Calculated properties

Task: estimate the Boltzmann equation in r2SCAN+U result for BaCuAsO4F in P212121 (temperature: 100).
Answer: r2SCAN+U BTE mode-averaged phonon linewidth normalized by frequency at 100 K 1.10 % and κC/(κP + κC) at T = 100 K (r2SCAN+U phonon BTE) 3.82 %

Q: What does Boltzmann equation in r2SCAN+U give for Al2MnO4 spinel (temperature: 100)?
A: The r2SCAN+U BTE mode-averaged phonon linewidth normalized by frequency at 100 K is 0.10 %.